Q: What does r²SCAN+D3(BJ)-ATM give for C6H14N2 (space group P21/c) (+2.25% biaxial strain in the (001) plane)?
A: The calculated energy band gap is 4.9 eV.